Simulation summary

Cs2PbGeCl6 [Fm-3m] by PBEsol -> transverse elastic wave velocity in the polycrystal 1.757 km/s, θD from elastic constants 184.8 K
tantalum vanadium boride TaV2B6 [R-3m] by PET-MAD-S 1.6 (machine-learned potential) -> transverse elastic wave velocity in the polycrystal 5.409 km/s, θD from elastic constants 875.2 K
Hg2ZnTe2S [Cm] by r2SCAN -> transverse elastic wave velocity in the polycrystal 1.579 km/s, θD from elastic constants 170.4 K
Cd4HgTe3Se2 [Imm2] by Stillinger-Weber (force field) -> transverse elastic wave velocity in the polycrystal 1.855 km/s, θD from elastic constants 195.5 K
BaSeS [Cc] by PET-MAD-S 1.6 (machine-learned potential) -> transverse elastic wave velocity in the polycrystal 1.688 km/s, θD from elastic constants 178.1 K
SnGe2N4 [I-42d] by r2SCAN -> transverse elastic wave velocity in the polycrystal 3.626 km/s, θD from elastic constants 520.0 K
ordered Hf0.25Zr0.75N [Pm-3m] by PET-OMat-S (machine-learned potential) -> transverse elastic wave velocity in the polycrystal 3.862 km/s, θD from elastic constants 558.8 K
magnesium zinc aluminum oxide MgZnAl4O8 [F-43m] by PBE -> transverse elastic wave velocity in the polycrystal 5.015 km/s, θD from elastic constants 778.1 K
tantalum niobium tungsten oxide Ta2NbWO8 [P-1] by MACE-MPA-0 (machine-learned potential) (remark: doubtful: it relaxed to a cell whose proportions differ from the given one's by over 8%) -> transverse elastic wave velocity in the polycrystal 2.557 km/s, θD from elastic constants 371.1 K
SiGe7 [P-43m] by PBEsol -> transverse elastic wave velocity in the polycrystal 3.199 km/s, θD from elastic constants 372.7 K
MgZn3Si4N8 [P1] by MACE-MPA-0 (machine-learned potential) -> transverse elastic wave velocity in the polycrystal 5.018 km/s, θD from elastic constants 753.1 K
LuSc3Au4Sn4 intermetallic [P-43m] by PBE -> transverse elastic wave velocity in the polycrystal 2.161 km/s, θD from elastic constants 250.8 K
zinc mercury cadmium telluride ZnHg3Cd4Te8 [C2] by Stillinger-Weber (force field) -> transverse elastic wave velocity in the polycrystal 1.638 km/s, θD from elastic constants 170.1 K
L12 CuPd3 by MEAM (force field) -> transverse elastic wave velocity in the polycrystal 2.092 km/s, θD from elastic constants 293.0 K
ordered Mg2Si0.75Ge0.25 [Pm-3m] by PET-MAD-S 1.6 (machine-learned potential) -> transverse elastic wave velocity in the polycrystal 4.607 km/s, θD from elastic constants 545.8 K
ordered Sc0.6Ga0.4N [C2/m] by PBEsol -> transverse elastic wave velocity in the polycrystal 4.863 km/s, θD from elastic constants 731.9 K
MgHgZn4O6 [Cm] by SevenNet-l3i5 (machine-learned potential) -> transverse elastic wave velocity in the polycrystal 2.226 km/s, θD from elastic constants 315.9 K
sodium lithium tin arsenide NaLiSn4As4 [P2/m] by PET-MAD-S 1.6 (machine-learned potential) -> transverse elastic wave velocity in the polycrystal 1.870 km/s, θD from elastic constants 213.2 K
CrMo3FeCoB4 [Pm] by SevenNet-l3i5 (machine-learned potential) -> transverse elastic wave velocity in the polycrystal 3.698 km/s, θD from elastic constants 570.9 K
mercury indium gallium selenide Hg2InGa3Se8 [C2] by PET-OMat-S (machine-learned potential) -> transverse elastic wave velocity in the polycrystal 1.726 km/s, θD from elastic constants 187.5 K
ordered GaAs0.75P0.25 [P-43m] by PET-OMAD-S (machine-learned potential) -> transverse elastic wave velocity in the polycrystal 2.773 km/s, θD from elastic constants 327.3 K
Y3BiO4SeS [Amm2] by PBEsol -> transverse elastic wave velocity in the polycrystal 2.098 km/s, θD from elastic constants 273.6 K
SiC7 [P-43m] by GFN1-xTB (tight binding) -> transverse elastic wave velocity in the polycrystal 9.191 km/s, θD from elastic constants 1584 K
InGa3P2As2 [Fmm2] by SevenNet-0 (machine-learned potential) -> transverse elastic wave velocity in the polycrystal 2.418 km/s, θD from elastic constants 281.6 K